Simulation summary

Compound & Case & Functional & Remark & Result \\
\hline
amorphous InGaZnO_x (In/Ga/Zn molar ratio 3/1/1) & O atom (bonded to 2 In and 1 Ga; 2.86 Å from the defect) at an O vacancy holding one H (charge +1; as H on metal; the missing O was bonded to 3 In and 1 Ga; nearest metals Ga at 1.7 Å, In at 2.3 Å, In at 2.6 Å, In at 2.7 Å and In at 3.3 Å) & HSE06 on r2SCAN geometries & such values missed their lab check; a learned potential made the glass & oxygen-17 quadrupolar coupling C_Q 6.95 MHz \\
amorphous In-Ga-Zn oxide (In:Ga:Zn = 1:1:4) & O atom (bonded to 1 Ga and 3 Zn at 1.87 to 2.04 Å), defect-free, quenched sample 1 & HSE06 on r2SCAN geometries & such values missed their lab check; a learned potential made the glass; the sign means little, as η is near 1 & oxygen-17 quadrupolar coupling C_Q 1.65 MHz \\
amorphous InGaZnO_x (In/Ga/Zn molar ratio 2/1/3) & O atom (of a hydroxyl; neighbours In at 2.12 Å (which has 5 O), Zn at 2.24 Å (5 O), In at 2.28 Å (6 O); H at 1.009 Å; 1.01 Å from the defect) at interstitial H (charge +1; as a hydroxyl; nearest metals Zn at 2.5 Å, In at 2.7 Å, In at 2.7 Å, In at 2.7 Å and Zn at 2.9 Å) & HSE06 on r2SCAN geometries & such values missed their lab check; a learned potential made the glass; includes a lasting rearrangement of the glass; the sign means little, as η is near 1 & oxygen-17 quadrupolar coupling C_Q -4.31 MHz; quadrupole asymmetry parameter η 0.91 \\
low-density a-InGaZnO4 (ρ = 5.53 g/cm³) & O atom (bonded to 4 In; 2.91 Å from the defect) at an O vacancy (charge +2; the missing O was bonded to 2 In and 2 Zn; nearest metals In at 2.0 Å, Zn at 2.5 Å, In at 2.6 Å, Zn at 3.1 Å and Zn at 3.3 Å) & HSE06 on r2SCAN geometries & such values missed their lab check; a learned potential made the glass; includes a lasting rearrangement of the glass & oxygen-17 quadrupolar coupling C_Q 2.87 MHz \\
amorphous InGaZnO_x (In/Ga/Zn molar ratio 2/1/1) & O atom (bonded to 2 In and 1 Zn; 3.54 Å from the defect) at interstitial H (charge +1; as a hydroxyl; nearest metals Ga at 2.5 Å, Zn at 2.6 Å, In at 2.7 Å, Zn at 2.8 Å and In at 3.0 Å) & HSE06 on r2SCAN geometries & such values missed their lab check; a learned potential made the glass; includes a lasting rearrangement of the glass & oxygen-17 quadrupolar coupling C_Q 3.39 MHz \\
a-InZnO (In:Zn = 1:1) & O atom (bonded to 1 In and 3 Zn; 2.36 Å from the defect) at interstitial H (charge +1; as a hydroxyl; nearest metals Zn at 2.3 Å, Zn at 2.5 Å, In at 2.6 Å, Zn at 2.9 Å and In at 2.9 Å) & LAK on r2SCAN geometries & such values missed their lab check; a learned potential made the glass & oxygen-17 quadrupolar coupling C_Q -1.08 MHz \\
amorphous InGaZnO_x (In/Ga/Zn molar ratio 4/1/1) & O atom (bonded to 1 In, 1 Ga and 1 Zn at 1.84 to 2.05 Å), defect-free, quenched sample 3 & HSE06 on r2SCAN geometries & such values missed their lab check; a learned potential made the glass & oxygen-17 quadrupolar coupling C_Q 5.96 MHz \\
a-InGaO (In:Ga = 3:1) & O atom (bonded to 3 In and 1 Ga; 3.78 Å from the defect) at an O vacancy (charge +2; the missing O was bonded to 3 In; nearest metals In at 2.3 Å, In at 2.4 Å, In at 2.5 Å, In at 2.8 Å and Ga at 3.7 Å) & LAK on r2SCAN geometries & such values missed their lab check; a learned potential made the glass & oxygen-17 quadrupolar coupling C_Q 1.38 MHz \\
amorphous In-Ga-Zn oxide (In:Ga:Zn = 5:1:6) & O atom (bonded to 3 In and 1 Ga at 1.82 to 2.52 Å), defect-free, quenched sample 1 & r²SCAN & such values missed their lab check; a learned potential made the glass & oxygen-17 quadrupolar coupling C_Q -4.08 MHz; quadrupole asymmetry parameter η 0.30 \\
amorphous InGaZnO_x (In/Ga/Zn molar ratio 1/3/2) & O atom (bonded to 2 Ga and 1 Zn; 3.70 Å from the defect) at interstitial H (charge +1; as a hydroxyl; nearest metals Zn at 2.5 Å, In at 2.5 Å, Ga at 2.5 Å, Zn at 2.6 Å and In at 2.7 Å) & HSE06 on r2SCAN geometries & such values missed their lab check; a learned potential made the glass & oxygen-17 quadrupolar coupling C_Q 5.49 MHz \\
amorphous InGaZnO_x (In/Ga/Zn molar ratio 1/2/1) & O atom (bonded to 2 Ga and 1 Zn; 3.20 Å from the defect) at interstitial H (charge -1; as a hydroxyl; nearest metals Ga at 2.3 Å, Zn at 2.3 Å, In at 2.6 Å, Ga at 2.8 Å and Ga at 3.0 Å) & r²SCAN & such values missed their lab check; a learned potential made the glass; it may ionize in a larger cell; metals trap two of the electrons, and in HSE06 such forms are almost never as stable as charge +1 & oxygen-17 quadrupolar coupling C_Q 5.61 MHz; quadrupole asymmetry parameter η 0.33 \\
amorphous In2O3 & O atom (bonded to 4 In; 2.60 Å from the defect) at interstitial H (charge -1; as H on metal; nearest metals In at 1.9 Å, In at 2.0 Å, In at 2.8 Å, In at 2.8 Å and In at 3.3 Å) & r²SCAN & such values missed their lab check; a learned potential made the glass; usually not the lowest form at this charge & oxygen-17 quadrupolar coupling C_Q -2.04 MHz; quadrupole asymmetry parameter η 0.67 \\
amorphous InGaZnO_x (In/Ga/Zn molar ratio 4/2/3) & O atom (bonded to 2 In and 1 Ga; 3.75 Å from the defect) at interstitial H (charge -1; as a hydroxyl; nearest metals Zn at 2.3 Å, Ga at 2.5 Å, Zn at 2.6 Å, In at 2.8 Å and Zn at 2.9 Å) & LAK on r2SCAN geometries & such values missed their lab check; a learned potential made the glass; it may ionize in a larger cell; metals trap two of the electrons, and in HSE06 such forms are almost never as stable as charge +1; includes a lasting rearrangement of the glass; the sign means little, as η is near 1 & oxygen-17 quadrupolar coupling C_Q -4.16 MHz \\
a-GaZnO (Ga:Zn = 1:2) & O atom (bonded to 2 Ga and 1 Zn; 3.17 Å from the defect) at interstitial H (charge +1; as a hydroxyl; nearest metals Zn at 2.3 Å, Zn at 2.4 Å, Ga at 2.5 Å, Zn at 2.5 Å and Zn at 2.6 Å) & HSE06 on r2SCAN geometries & such values missed their lab check; a learned potential made the glass & oxygen-17 quadrupolar coupling C_Q 5.87 MHz \\
amorphous InGaZnO_x (In/Ga/Zn molar ratio 3/2/1) & O atom (neighbours In at 2.04 Å (which has 5 O), In at 2.07 Å (4 O), In at 2.25 Å (4 O); 3.54 Å from the defect) at an O vacancy (charge 0; the missing O was bonded to 2 In and 1 Ga; nearest metals In at 1.8 Å, In at 2.3 Å, Ga at 2.6 Å, Ga at 3.0 Å and Ga at 3.3 Å) & HSE06 on r2SCAN geometries & such values missed their lab check; a learned potential made the glass; it may ionize in a larger cell & oxygen-17 quadrupolar coupling C_Q 6.05 MHz; quadrupole asymmetry parameter η 0.58 \\
a-InZnO (In:Zn = 5:1) & O atom (bonded to 3 In at 2.10 to 2.17 Å), defect-free, quenched sample 2 & r2SCAN with semicore states & such values missed their lab check; a learned potential made the glass & oxygen-17 quadrupolar coupling C_Q 6.02 MHz \\
a-InGaO (In:Ga = 1:5) & O atom (bonded to 3 Ga at 1.88 to 1.96 Å), defect-free, quenched sample 1 & LAK on r2SCAN geometries & such values missed their lab check; a learned potential made the glass & oxygen-17 quadrupolar coupling C_Q -2.77 MHz \\
amorphous InGaZnO_x (In/Ga/Zn molar ratio 2/2/1) & O atom (bonded to 3 In and 1 Zn at 1.98 to 2.26 Å), defect-free, quenched sample 2 & HSE06 on r2SCAN geometries & such values missed their lab check; a learned potential made the glass & oxygen-17 quadrupolar coupling C_Q 3.04 MHz \\
amorphous InGaZnO_x (In/Ga/Zn molar ratio 5/1/3) & O atom (bonded to 3 In; 2.92 Å from the defect) at interstitial H (charge -1; as H on metal; nearest metals In at 1.8 Å, In at 2.3 Å, In at 2.4 Å, Zn at 2.7 Å and In at 3.4 Å) & LAK on r2SCAN geometries & such values missed their lab check; a learned potential made the glass; usually not the lowest form at this charge; includes a lasting rearrangement of the glass & oxygen-17 quadrupolar coupling C_Q 4.65 MHz \\
amorphous InGaZnO_x (In/Ga/Zn molar ratio 1/1/2) & O atom (bonded to 4 In at 2.15 to 2.41 Å), defect-free, quenched sample 3 & HSE06 on r2SCAN geometries & such values missed their lab check; a learned potential made the glass & oxygen-17 quadrupolar coupling C_Q -2.01 MHz \\
a-GaZnO (Ga:Zn = 1:1) & O atom (bonded to 1 Ga and 2 Zn at 1.78 to 1.91 Å), defect-free, quenched sample 1 & r2SCAN with semicore states & such values missed their lab check; a learned potential made the glass; the sign means little, as η is near 1 & oxygen-17 quadrupolar coupling C_Q -4.94 MHz \\
amorphous InGaZnO_x (In/Ga/Zn molar ratio 1/3/6) & O atom (bonded to 2 In and 2 Zn; 3.69 Å from the defect) at interstitial H (charge -1; as H on metal; nearest metals Zn at 1.6 Å, Zn at 1.6 Å, In at 2.7 Å, Zn at 3.1 Å and Zn at 3.2 Å) & r²SCAN & such values missed their lab check; a learned potential made the glass; usually not the lowest form at this charge; includes a lasting rearrangement of the glass & oxygen-17 quadrupolar coupling C_Q -3.28 MHz; quadrupole asymmetry parameter η 0.73 \\
amorphous InGaZnO_x (In/Ga/Zn molar ratio 10/1/1) & O atom (bonded to 3 In; 3.70 Å from the defect) at an O vacancy holding two H (charge +2; as one H on metal and a hydroxyl; the missing O was bonded to 2 In, 1 Ga and 1 Zn; nearest metals In at 2.1 Å, Zn at 2.2 Å, In at 2.2 Å, Ga at 2.4 Å and Ga at 3.7 Å) & LAK on r2SCAN geometries & such values missed their lab check; a learned potential made the glass & oxygen-17 quadrupolar coupling C_Q 5.48 MHz \\
amorphous InGaZnO_x (In/Ga/Zn molar ratio 2/1/2) & O atom (bonded to 2 Ga and 1 Zn; 3.26 Å from the defect) at interstitial H (charge +1; as a hydroxyl; nearest metals Ga at 2.3 Å, Ga at 2.5 Å, Zn at 2.7 Å, Ga at 3.3 Å and In at 3.3 Å) & r²SCAN & such values missed their lab check; a learned potential made the glass; includes a lasting rearrangement of the glass; the sign means little, as η is near 1 & oxygen-17 quadrupolar coupling C_Q 4.34 MHz; quadrupole asymmetry parameter η 0.97 \\